Computed values

## SiSeS in P21/c
vdW-DF3-opt2 results
mass density: 3.14 g cm⁻³
energy relative to the most stable decomposition products: 8 meV per atom
lab value: SiSeS (phase not stated): density = 2.63 g/cm³ (orthorhombic, shock-synthesised)

## Zr2Ru3In2 in I4/mmm, No. 139
DFT-r2SCAN results
energy relative to the most stable decomposition products: 95 meV per atom
electronic DOS g(EF): 0.17 per eV per atom

## alpha-Bi2O2(SeO3) in Aem2
DD-RSH-CAM with spin-orbit coupling results
calculated bandgap energy: 4.56 eV

## CuNbSe2 in Pnma, No. 62, no spin
r2SCAN+rVV10 results
atomic volume: 18.8 Å^3/atom

## AuInS2 in R-3m
DFT-r2SCAN results
mass density: 6.55 g cm⁻³
energy relative to the most stable decomposition products: -13 meV per atom
cohesion energy: 3.47 eV/atom

## Zr2C in P-3m1
RPA on RPBE's orbitals, for r2SCAN+rVV10's lowest face results
surface formation energy calculated within the random-phase approximation (RPA): 1.48 J m⁻²

## Cu7V12O33 in P-1
r2SCAN+U results
remark: the magnetic order is undecided
maximum local moment m_max: 0.33 μB
saturation magnetisation μ_0M_s: 0.02 T
ferromagnetic stabilization energy relative to the lowest competing magnetic order: 0.0 meV per magnetic atom

## ordered W0.5Mo0.5O3 in P2_1/m, No. 11
r2SCAN+U results
G: 43 GPa
E-modulus: 101 GPa